Simulation summary

Compound, System, Method, Remark, Result
monoclinic hafnia, "Ni incorporated on the Hf sublattice, in its lowest form at each charge", HSE06 hybrid DFT, the spin is unsure; not checked against measurements, (0/1−) thermodynamic transition level above the valence band edge 1.00 eV; pressure coefficient of the (0/-1) charge transition level with respect to the valence band edge -3 meV/GPa; linear pressure coefficient of E_CBM − ε(0/-1) 4 meV/GPa
Al(N(CH3)2)2* → Al(N(CH3)2)* + N(CH3)2* on the Al/Sc-terminated Al3Sc(111) surface, -, harmonic transition-state theory on rev-vdW-DF2, this method missed its lab check on barriers, "log10 k_fwd (s⁻¹) at 200 °C 6.3; log10 k_fwd (s⁻¹) at 300 °C 7.6; log10 k_fwd (s⁻¹) at 400 °C 8.5; log10 of the reverse rate coefficient in s⁻¹ per surface site at 300 °C, for unit coverages of the reacting species 10.2"